compound  space group  case  functional  remark  result
LaBi  Fm-3m  hole-type charge carriers  HSE06 + spin-orbit coupling  -  S (600 K, doping 1e+18 cm⁻³) -18 uV/K; S (600 K, doping 1e+19 cm⁻³) -18 uV/K; S (600 K, doping 1e+20 cm⁻³) -16 uV/K; S (600 K, doping 1e+21 cm⁻³) 33 uV/K
Ba4Bi2O  I4/mmm  holes  HSE06 + spin-orbit coupling  -  S (600 K, doping 1e+18 cm⁻³) 426 uV/K; S (600 K, doping 1e+19 cm⁻³) 251 uV/K; S (600 K, doping 1e+20 cm⁻³) 91 uV/K
SmAlGe  I41md  holes  r2SCAN + spin-orbit coupling  The undoped crystal's own electrons and holes change the coefficient by 10 μV/K or more up to 10²⁰ per cm³ at 300 K, up to 10²⁰ at 600 K and up to 10²¹ at 900 K, and the second set's often at heavier doping and lower temperature too. Those values, of which some even have their sign reversed, hang on the overlap, and on giving electrons and holes the same relaxation time. r2SCAN can close a real gap. In the DFT code and without spin-orbit coupling, HSE06 gives these bands no gap  S (600 K, doping 1e+18 cm⁻³) 4 uV/K; S (600 K, doping 1e+19 cm⁻³) 9 uV/K; S (600 K, doping 1e+20 cm⁻³) 49 uV/K; S (600 K, doping 1e+21 cm⁻³) 69 uV/K
Ba2MoO3F4  Cc  hole-type charge carriers  r2SCAN + spin-orbit coupling  The holes are so heavy that they may hop rather than move in bands, which the calculation assumes  S (600 K, doping 1e+18 cm⁻³) 815 uV/K; S (600 K, doping 1e+19 cm⁻³) 617 uV/K; S (600 K, doping 1e+20 cm⁻³) 418 uV/K; S (600 K, doping 1e+21 cm⁻³) 217 uV/K
CsV3O8  P21/m  electron transport  r2SCAN + spin-orbit coupling  -  S (600 K, doping 1e+18 cm⁻³) -704 uV/K; S (600 K, doping 1e+19 cm⁻³) -506 uV/K; S (600 K, doping 1e+20 cm⁻³) -307 uV/K; S (600 K, doping 1e+21 cm⁻³) -113 uV/K
YP5  P21/m  electrons  HSE06 + spin-orbit coupling  -  S (600 K, doping 1e+18 cm⁻³) -504 uV/K; S (600 K, doping 1e+19 cm⁻³) -309 uV/K; S (600 K, doping 1e+20 cm⁻³) -130 uV/K
Ba5P2O2  Ima2  hole-type charge carriers  r2SCAN + spin-orbit coupling  -  S (600 K, doping 1e+18 cm⁻³) 710 uV/K; S (600 K, doping 1e+19 cm⁻³) 512 uV/K; S (600 K, doping 1e+20 cm⁻³) 314 uV/K; S (600 K, doping 1e+21 cm⁻³) 123 uV/K
usovite (Ba2CaMgAl2F14)  -  electron transport  HSE06 + spin-orbit coupling  -  S (600 K, doping 1e+18 cm⁻³) -497 uV/K; S (600 K, doping 1e+19 cm⁻³) -301 uV/K; S (600 K, doping 1e+20 cm⁻³) -127 uV/K
As2SeS2  R-3m  hole-type charge carriers  r2SCAN + spin-orbit coupling  The undoped crystal's own electrons and holes change the coefficient by 10 μV/K or more up to 10¹⁹ per cm³ at 900 K, and the second set's often at heavier doping and lower temperature too. Those values hang on the gap, and on giving electrons and holes the same relaxation time. r2SCAN usually makes a gap too narrow. HSE06 gives these bands a gap of 1.16 eV  S (600 K, doping 1e+18 cm⁻³) 697 uV/K; S (600 K, doping 1e+19 cm⁻³) 504 uV/K; S (600 K, doping 1e+20 cm⁻³) 309 uV/K; S (600 K, doping 1e+21 cm⁻³) 134 uV/K
Rb2AgVS4  Fddd  electron transport  r2SCAN + spin-orbit coupling  The undoped crystal's own electrons and holes change the coefficient by 10 μV/K or more up to 10¹⁸ per cm³ at 900 K, and the second set's often at heavier doping and lower temperature too. Those values hang on the gap, and on giving electrons and holes the same relaxation time. r2SCAN usually makes a gap too narrow. HSE06 gives these bands a gap of 2.36 eV; The electrons are so heavy that they may hop rather than move in bands, which the calculation assumes  S (600 K, doping 1e+18 cm⁻³) -800 uV/K; S (600 K, doping 1e+19 cm⁻³) -602 uV/K; S (600 K, doping 1e+20 cm⁻³) -405 uV/K; S (600 K, doping 1e+21 cm⁻³) -213 uV/K
antiperovskite Sc3InC  -  hole-type charge carriers  HSE06 + spin-orbit coupling  -  S (600 K, doping 1e+18 cm⁻³) -28 uV/K; S (600 K, doping 1e+19 cm⁻³) -26 uV/K; S (600 K, doping 1e+20 cm⁻³) 1 uV/K; S (600 K, doping 1e+21 cm⁻³) 70 uV/K
CsAg(NO3)2  C2/m  hole-type charge carriers  r2SCAN + spin-orbit coupling  The holes are so heavy that they may hop rather than move in bands, which the calculation assumes  S (600 K, doping 1e+18 cm⁻³) 829 uV/K; S (600 K, doping 1e+19 cm⁻³) 630 uV/K; S (600 K, doping 1e+20 cm⁻³) 432 uV/K; S (600 K, doping 1e+21 cm⁻³) 231 uV/K
CsCuF4  I4/mcm  electron transport  r2SCAN + spin-orbit coupling  The electrons are so heavy that they may hop rather than move in bands, which the calculation assumes  S (600 K, doping 1e+18 cm⁻³) -819 uV/K; S (600 K, doping 1e+19 cm⁻³) -620 uV/K; S (600 K, doping 1e+20 cm⁻³) -422 uV/K; S (600 K, doping 1e+21 cm⁻³) -220 uV/K
Sr3Ga3Ge2TaO14  P321  hole-type charge carriers  r2SCAN + spin-orbit coupling  The holes are so heavy that they may hop rather than move in bands, which the calculation assumes  S (600 K, doping 1e+18 cm⁻³) 799 uV/K; S (600 K, doping 1e+19 cm⁻³) 601 uV/K; S (600 K, doping 1e+20 cm⁻³) 402 uV/K; S (600 K, doping 1e+21 cm⁻³) 201 uV/K
Ba2MgSi2O7  P-421m  electrons  r2SCAN + spin-orbit coupling  -  S (600 K, doping 1e+18 cm⁻³) -491 uV/K; S (600 K, doping 1e+19 cm⁻³) -295 uV/K; S (600 K, doping 1e+20 cm⁻³) -123 uV/K
ordered CdSe0.5S0.5  I-42d  hole-type charge carriers  HSE06 + spin-orbit coupling  -  S (600 K, doping 1e+18 cm⁻³) 634 uV/K; S (600 K, doping 1e+19 cm⁻³) 437 uV/K; S (600 K, doping 1e+20 cm⁻³) 249 uV/K; S (600 K, doping 1e+21 cm⁻³) 108 uV/K